A (01-18) slab of magnesium telluride in R-3m was studied in r²SCAN+rVV10, where its surface energy σ equals 0.55 J/m².
Within r²SCAN, a (112) slab of InRhS3 in I41/amd is found to have a surface energy σ of 0.61 J/m².
The (21-31) surface of BaPt5 in P6/mmm was studied in r²SCAN, where its surface energy σ equals 1.50 J/m².
Within r²SCAN, a (10-13) slab of Al3GaO11PbPt2 in P63mc (remark: perhaps lowered by a distortion) is found to have a surface energy σ of 1.66 J/m².
A (001) slab of Co2SnTeZr2 in I-42d (no spin) was studied in r²SCAN+rVV10, where its surface energy σ equals 2.21 J/m².
The (111) surface of Co9Al7 in Pm-3m was studied in r²SCAN, where its surface energy σ equals 2.58 J/m².
The (11-21) surface of Rh3PbSn2 in P-62m was studied in r²SCAN, where its surface energy σ equals 1.38 J/m².
Within r²SCAN, a (11-20) slab of BCuS2 in R3c (remark: perhaps lowered by a distortion) is found to have a surface energy σ of 0.17 J/m².